Q: What does r2SCAN+D4 give for a 2D slab of SeTe2 in No. 186 (1 layer)?
A: The theoretical direct gap E_g,dir is 1.228 eV.

Q: What does LDA give for a 2D slab of BiSbTe3 in No. 31 (1 layer)?
A: The theoretical direct gap E_g,dir is 0.949 eV.